First-principles data

hexagonal La2O3 [P-3m1], Hf on La's site next to interstitial O, in its lowest form at each charge / HSEsol (remark: not checked against measurements) / charge-state -1 relaxation volume, Fermi level pinned to the valence band edge 7.1 Å3 / relaxation volume in charge state -1 with the Fermi level at the conduction band minimum 7.0 Å3 / linear strain dependence of the formation energy under in-plane biaxial tension on (001), defect charge -1, Fermi level pinned at the valence band edge 105 meV/% / formation energy strain slope, uniaxial tension ∥ [100], q = -1, E_F − E_VBM = 0 21 meV/%
HZO [Pc, #7], (Sc_{Hf} + Ta_{Hf}) complex, ordered alloy, ground-state structure in each charge state / DD-r²SCAN (remark: not checked against measurements) / charge-state +1 relaxation volume, Fermi level pinned to the valence band edge -2.8 Å3 / relaxation volume in charge state +1 with the Fermi level at the conduction band minimum -0.6 Å3
niobium carbide [Fm-3m, #225], N_{i}, energetically preferred site, N with 1 neighboring C / DFT (r2SCAN) (remark: rough, from a coarse k-mesh) / trace of the relaxation volume tensor 10.9 Å3
4H-silicon carbide, (S_{C} + F_{i}) complex, lowest-energy configuration for each charge state / hybrid DFT (HSE06) (remark: not checked against measurements) / charge-state +1 relaxation volume, Fermi level pinned to the valence band edge 17.2 Å3 / relaxation volume in charge state +1 with the Fermi level at the conduction band minimum 17.5 Å3 / linear strain dependence of the formation energy under in-plane biaxial tension on (001), defect charge +1, Fermi level pinned at the valence band edge -467 meV/% / lowest slope of formation energy vs. tensile strain among defect orientations, uniaxial stress along [100], charge +1, Fermi level at the valence band maximum -185 meV/% / max ∂E_form/∂ε for [100] uniaxial stress, tension positive, maximum taken over orientations, charge state q = +1, ε_F = VBM -184 meV/%